According to DFT (PBE), AcCs<sub>3</sub>I<sub>6</sub> [P2<sub>1</sub>/c, #14] has a volume of 59.9 Å³ per atom.